{"compound": "HCHO* on Rh(111) at an EtCp precoverage of 1.9 nm⁻²", "system": "1.57 nm² surface supercell", "method": "rev-vdW-DF2", "d_min(C–Rh), adsorbate C to surface Rh [Å]": 2.11, "d_min(O–Rh), adsorbate O to surface Rh [Å]": 2.03, "d_max(C-H) within the adsorbate [Å]": 1.12, "r(C–O) within the adsorbate [Å]": 1.36}